| Compound | Symmetry | System | Functional | Remark | Result |
|---|---|---|---|---|---|
| tetragonal ScPd$_{6}$Sb | #123 | As dopant on a Sb site, 1/4 substitution | hybrid DFT (HSE06) | - | density of states within about 0.4 eV of the Fermi energy 0.310 states/eV per atom |
| rhombohedral K$_{3}$Na$_{3}$Nb$_{8}$P$_{5}$O$_{35}$ | #155 | F dopant on an O site (site 6 of 7), 1/35 substitution | DFT (r2SCAN) | - | density of states within about 0.4 eV of the Fermi energy 0.163 states/eV per atom |
| Ti3Pt2Zn | Pmma | Hf substituting for Ti (next to 4 Pt, 4 Ti and 4 Zn), 1 in 12 | DFT (r2SCAN) | - | density of states within about 0.4 eV of the Fermi energy 0.633 states/eV per atom; degree of spin polarisation around E$_{F}$ 8.31 % |
| rhombohedral CuGePSe | #160 | neutral Se-on-Cu antisite defect, 28-atom supercell | N12 | - | density of states within about 0.4 eV of the Fermi energy 0.319 states/eV per atom |
| trigonal SrPt$_{2}$O$_{6}$ | #162 | neutral Pt-site vacancy, 27-atom supercell | DFT (r2SCAN) | - | density of states within about 0.4 eV of the Fermi energy 0.817 states/eV per atom |
| MoN | P63/mmc | - | SCAN | - | density of states within about 0.4 eV of the Fermi energy 0.404 states/eV per atom |
| Pd2Cu3Ga8 | Cmmm | Zn substituting for Ga (next to 4 Cu, 4 Ga and 2 Pd), 1 in 16 | r2SCAN+SOC | - | density of states within about 0.4 eV of the Fermi energy 0.296 states/eV per atom |
| hexagonal Au$_{2}$Ga$_{2}$Sb | #194 | neutral Sb-on-Au antisite defect, 30-atom supercell | HISS | - | density of states within about 0.4 eV of the Fermi energy 0.293 states/eV per atom |
| cubic HfFe$_{4}$Pt | #216 | Ta dopant on a Hf site, 1/4 substitution | rVV10 | - | density of states within about 0.4 eV of the Fermi energy 0.977 states/eV per atom; degree of spin polarisation around E$_{F}$ -16.47 %; total magnetic moment per cell 28.67 μ_B; maximum atom-resolved spin moment 1.859 μ_B |
| tetragonal PtAu$_{2}$ | #139 | Ni dopant on a Pt site, 1/9 substitution | mTASK | - | density of states within about 0.4 eV of the Fermi energy 0.487 states/eV per atom |
| monoclinic La$_{3}$LuCo$_{2}$Sn$_{5}$ | #8 | - | HSEsol | - | density of states within about 0.4 eV of the Fermi energy 0.468 states/eV per atom; ΔE$_{mix}$ vs. C2/m Lu$_{4}$Co$_{2}$Sn$_{5}$ and C2/m La$_{4}$Co$_{2}$Sn$_{5}$ 20.66 meV atom⁻¹ |
| tetragonal La$_{2}$Pt$_{4}$AuSn$_{3}$ | #115 | - | WC | - | density of states within about 0.4 eV of the Fermi energy 0.591 states/eV per atom |
| monoclinic Co$_{2}$Pt$_{2}$Rh$_{3}$ | #8 | - | DFT (r2SCAN) | - | density of states within about 0.4 eV of the Fermi energy 1.162 states/eV per atom; degree of spin polarisation around E$_{F}$ -23.96 %; maximum atom-resolved spin moment 2.163 μ_B |
| triclinic Cu$_{2}$C$_{3}$S$_{3}$ | #2 | - | DFT (LDA) | doubtful: the average over energy may be far from the value at the Fermi level itself, and can even change the other way | density of states within about 0.4 eV of the Fermi energy 0.222 states/eV per atom |
| tetragonal Mn$_{3}$Fe$_{6}$PdNi$_{2}$ | #99 | Co dopant on a Ni site (next to 8 Fe and 4 Mn), 1/8 substitution | r2SCAN+rVV10 | - | density of states within about 0.4 eV of the Fermi energy 0.634 states/eV per atom; degree of spin polarisation around E$_{F}$ -52.48 %; total magnetic moment per cell 120.8 μ_B; maximum atom-resolved spin moment 3.648 μ_B |
| cubic TiCu$_{3}$S$_{4}$ | #215 | Cl dopant on a S site, 1/16 substitution | DFT (PBEsol) | - | density of states within about 0.4 eV of the Fermi energy 0.621 states/eV per atom |